Al3O7Sb in R3m, no. 160, fixed Al3PO7 cell
functional: TASK
electron band mass: 0.72 m_0